triclinic Y$_{2}$CBrCl (P1, triclinic) by HSE06+D3 -> average distance d$_{avg}$ from Cl to the 3 nearest atoms 2.743 Å
β-Y$_{2}$NCl$_{3}$ by r2SCAN meta-GGA -> average distance d$_{avg}$ from Cl to the 3 nearest atoms 2.792 Å
monoclinic Ta$_{2}$ZnCl$_{6}$ (C2/m, monoclinic) by r²SCAN+D3(BJ) -> average distance d$_{avg}$ from Cl to the 3 nearest atoms 2.507 Å